At the DFT (PBEsol) level, Ga₂Sr₃As₄ in C2/c, No. 15 (+1.6% (100) biaxial strain, out-of-plane dimension fixed) shows a mean electron effective mass of 0.31 electron masses. At the hybrid DFT (HSE06) level, Li2CaPbCl6 in R3 (+3% uniaxial strain along [0001], other dimensions held) shows a mean electron effective mass of 1.09 electron masses. At the DFT (PBEsol) level, Mo₂ZnMgO₈ in P2, No. 3 (+1.5% [010]/[001] shear strain) shows a mean electron effective mass of 1.41 electron masses. According to r²SCAN+rVV10, SrCaZr2O6 in I-42m has a mean electron effective mass of 0.88 electron masses. According to DFT (r2SCAN), HgZn₂P₆F₆ in C2/m, No. 12 has a mean electron effective mass of 0.34 electron masses. According to DFT (PBEsol), LiHg2GaTe4 in I-4 has a mean electron effective mass of 0.07 electron masses. According to r²SCAN+rVV10, PtNiO₄ in P3̄m1, No. 164 (-3% strain along the [0001] axis, no transverse cell relaxation) has a mean electron effective mass of 1.19 electron masses. According to DFT (r2SCAN), post-perovskite gallia has a mean electron effective mass of 0.22 electron masses. In experiments on Ga2O3 (β, C2/m), the electron mass is 0.284 m_e (single crystal, 300 K, isotropic, no detectable anisotropy, n-type, optical Hall effect). According to DFT (LDA), carbon dioxide (CO₂) in R3̄c, No. 167 (at a pressure of 2 GPa) has a mean electron effective mass of 0.74 electron masses. At the DFT (PBEsol) level, SnGe2SiO8 in Cmmm (+1.6% uniaxial strain along [010]) shows a mean electron effective mass of 0.25 electron masses. At the DFT (r2SCAN) level, MnRb₂Br₄ in Fmmm, No. 69 (-2% uniaxial deformation along [001]) (remark: doubtful) shows a mean electron effective mass of 4.39 electron masses. According to r²SCAN+D3(BJ), C₄H₄N₆O₅ in P2₁/c, No. 14 has a mean electron effective mass of 2.11 electron masses. At the MS-PBEl level, carbon diselenide (CSe₂) in Pa3̄, No. 205 (at a pressure of 1 GPa) shows a mean electron effective mass of 1.65 electron masses. According to DFT (PBEsol), BaInCuS3 in Cmcm has a mean electron effective mass of 0.18 electron masses. At the DFT (PBEsol) level, SnMg₂SiAs₄ in I4̄, No. 82 (+1% isotropic strain within the (100) plane) shows a mean electron effective mass of 0.09 electron masses. At the DFT (r2SCAN) level, CdPb₃Te₄ in R3̄m, No. 166 (-2.4% isotropic strain within the (0001) plane) shows a mean electron effective mass of 0.18 electron masses. According to r²SCAN+D3(BJ), Ta₂Se₅ in Pmmn, No. 59 (-3% (001) biaxial strain, out-of-plane dimension fixed) has a mean electron effective mass of 0.29 electron masses. According to r²SCAN+D3(BJ), C₂₀H₁₆Br₂ in P1̄, No. 2 (+1.6% isotropic strain within the (001) plane) (remark: doubtful) has a mean electron effective mass of 1.63 electron masses. According to DFT (r2SCAN), Sn2TiO4 in P42/mbc (+3% biaxial strain in the (001) plane) has a mean electron effective mass of 1.17 electron masses. At the DFT (PBEsol) level, AlScAg₂O₄ in R3̄m, No. 166 shows a mean electron effective mass of 0.51 electron masses. At the DFT (PBEsol) level, MoW₃O₁₂ in Cm, No. 8 (remark: doubtful) shows a mean electron effective mass of 0.37 electron masses. According to PBEsol+D3, Mg2CdZnTe4 in I-42m has a mean electron effective mass of 0.13 electron masses. At the hybrid DFT (HSE06) level, lithium aluminum diselenide (LiAlSe₂) in I4̄2d, No. 122 (-0.8% uniaxial deformation along [100]) shows a mean electron effective mass of 0.39 electron masses. At the N12 level, InCu₂TlCl₆ in R3̄, No. 148 shows a mean electron effective mass of 0.52 electron masses. According to DFT (PBEsol), Pb3Zn3S2Se4 in P3m1 has a mean electron effective mass of 0.75 electron masses. At the HLE16 level, In₄Al₂SbPAs₄ in Cm, No. 8 shows a mean electron effective mass of 0.06 electron masses. According to rev-vdW-DF2, Sb₂As₂Se₃Te₃ in R3m, No. 160 (remark: doubtful: the gap is so narrow that the bands may be inverted) has a mean electron effective mass of 0.11 electron masses. At the vdW-DF2 level, Li2MoS4 in I-42m shows a mean electron effective mass of 0.83 electron masses. At the MS1 level, MgCdSn2O6 in R3 shows a mean electron effective mass of 0.24 electron masses. At the mBEEF level, KTlC2O6 in R-3 (remark: doubtful) shows a mean electron effective mass of 1.08 electron masses. At the WC level, Au₂SrGeS₂Se₂ in P2₁2₁2, No. 18 (ordering with P21212 symmetry, 54% of pairs unlike) shows a mean electron effective mass of 0.35 electron masses. At the r²SCAN+D3(BJ) level, C₆H₂Cl₂O₄ in P2₁/c, No. 14 (+1% isotropic strain within the (001) plane) shows a mean electron effective mass of 3.59 electron masses.